DFT results

1. hydroxylated m-HfO2(-111) with terminal and bridging OH coverages of 2.3 and 2.3 nm⁻², surface O atom (bonded to Hf, and to Ti of the adsorbate; level with the adsorbate-free surface's top heavy atom) beside the adsorbed product of the step O-H* + O-Ti(OiPr)3* → (O)2Ti(OiPr)2* + iPrOH (earlier: Ti(OiPr)4 binds at O-H and loses OiPr as iPrOH), 0.76 nm⁻² coverage: r2SCAN ΔSCF on r2SCAN+rVV10 geometries (remark: its lab check passed, but had no case like this; the product may have lower forms) BE(O 1s) relative to E_vac of the surface prior to adsorption (single-line experimental calibration) 534.75 eV, EB(O 1s) − EB(substrate O 1s) -0.45 eV, O 1s core-level shift excluding final-state screening, relative to the same line of the substrate -0.30 eV, O 1s core-level shift from the substrate line (final-state part only) -0.15 eV